A nanosheet of Sb₃Ga₃Se₆TeS₂ was studied in GGA-PBE (remark: doubtful: it includes the strain energy of another functional's geometry), where its alloy formation energy referenced to the corresponding SbGaSe₂Te and SbGaSe₂S sheets equals -4.448 meV/atom.